Simulation summary

Si2N2O in the amorphous state, reaction Si-N + H2O → Si-OH + H-N of one molecule with one Si-N bond, cleavage of one typical 1.75 Å bond between the attacked Si (bonded to 1 O, 3 N) and N (bonded to 3 Si, at 87° and 134° to the cleaved bond) | transition-state theory on r2SCAN+rVV10 (remark: not checked against measurements; a learned potential made the glass; other bonds change too; may be several orders of magnitude too high; the attacked bond doesn't fully break; no tunnelling or back reaction) | log10 of the rate per bond in s⁻¹ (in equilibrium with the gas at 1 bar, 25 °C) -36.7